- TiNa2TeO6 (space group #146), -2.4% biaxial strain in the (0001) plane, other dimensions held: DFT (r2SCAN) strain energy 14.87 meV atom⁻¹, half-trace of the in-plane stress tensor (compression negative) -8.377 GPa
- Ge2PN3 (space group #4): DFT (PBEsol) (remark: doubtful: it relaxed to a cell whose proportions differ from the given one's by over 8%) arithmetic mean of the Voigt and Reuss shear moduli 60.32 GPa, Hill Young's modulus E_H 145.9 GPa, highest zone-center phonon frequency of the computed cell 951.0 cm^-1, ν_VRH 0.209, polycrystalline longitudinal sound velocity 5.697 km s⁻¹, polycrystalline transverse sound velocity 3.455 km s⁻¹
- Tl3YLa2S3TeSe2 (space group #1): r2SCAN0 average volume per atom 31 Å3/atom
- BiZn2SbO6 (space group #148): r2SCAN+rVV10 formation energy per atom -1.6 eV per atom
- ZnSc2SiO6 (space group #146): rigid-ion Morse (force field) arithmetic mean of the Voigt and Reuss shear moduli 83.20 GPa, Hill Young's modulus E_H 213.2 GPa, C11 335.5 GPa, C12 134.7 GPa, C13 75.02 GPa, C33 251.2 GPa
- NiPt2Ba (space group #166), on the lattice of BaIr2Ni: DFT (PBEsol) computed VBM–CBM gap 0.0 eV
- epsilon-InSe (space group P-6m2), +1.5% uniaxial strain along [11-20], other dimensions held: HSE06+D3 lowest zone-center optical phonon frequency (negative if imaginary) 11.58 cm^-1
- ZnAg2SiS4 (space group #31), +2% biaxial strain in the (001) plane: DFT (r2SCAN) d_max from S to its first coordination shell 2.598 angstrom, strain perpendicular to the (001) plane -1.506 %
- Al2Ga2AsSb3 (space group #156), +1% biaxial strain in the (11-20) plane: DFT (PBEsol) average volume per atom 28 Å3/atom
- PbMg2SiP4 (space group #82): DFT (PBEsol) K_0 63 GPa
- YCaSeS (space group #160): r2SCAN+SOC formation energy per atom -2.3 eV per atom
- ScCeSi (space group #139), -2% biaxial strain in the (001) plane: hybrid DFT (HSE06) magnetization M 0.6 μ_B/atom
- ZnBeTe2 (space group #160), +4.5% biaxial strain in the (0001) plane: PET-OMAD-S (machine-learned potential) direction-averaged lattice contribution to the thermal conductivity at room temperature 15.25 W/m·K, κ_lat ⊥ c at room temperature 15.38 W/m·K, c-axis phonon thermal conductivity κ_ph at room temperature 14.99 W/m·K, directionally averaged lattice thermal conductivity at room temperature without isotope scattering 16.11 W/m·K
- Cd2AgBO4 (space group #121): WC lowest zone-center optical phonon frequency (negative if imaginary) 39.09 cm^-1
- Mo5TiSi4 (space group #123): DFT (PBEsol) C33 335.3 GPa, C44 43.16 GPa, ν_VRH 0.365, polycrystalline longitudinal sound velocity 6.285 km s⁻¹, polycrystalline transverse sound velocity 2.901 km s⁻¹, Debye temperature Θ_D from the average sound velocity 402.3 K
- Rh2NiScB2 (space group #66): hybrid DFT (HSE06) formation energy per atom -0.7 eV per atom
- RaAuSeF (space group P4/nmm): DFT (r2SCAN) crystal density 9.204 g/cm^3, mean nearest-neighbour (NN) spacing 2.752 angstrom, cell parameter a 4.486 angstrom, lattice parameter c 9.341 angstrom, mean distance between the selenium site and the 4 closest atoms 2.772 angstrom
- La2PdCuGe2 (space group P-6m2): optPBE-vdW density of states within about 0.2 eV of the Fermi energy 0.647 states/eV per atom
- In3Pd2Ni (space group #164): hybrid DFT (HSE06) K_0 131 GPa
- Zn4SeSPo2 (space group #82), +3% uniaxial strain along [110]: DFT (r2SCAN) strain energy 4.539 meV atom⁻¹, axial stress under uniaxial loading (tensile positive) 1.846 GPa
- Cd3ZnO4 (space group #47): MACE-MPA-0 (machine-learned potential) lowest zone-center optical phonon frequency (negative if imaginary) -106.1 cm^-1
- AlBSb2 (space group #31): DFT (r2SCAN) (remark: without LO-TO splitting) highest Γ-point phonon frequency 530 cm^-1
- AlAg (space group #123): HSE03 density of states within about 0.2 eV of the Fermi energy 0.344 states/eV per atom, mean carrier speed at the Fermi energy 9.631 10⁵ m/s
- CsSrCO3F (space group P-6m2), +0.75% biaxial strain in the (11-20) plane: r2SCAN+D3(BJ)-ATM strain energy 0.568 meV atom⁻¹, half-trace of the in-plane stress tensor (compression negative) 0.685 GPa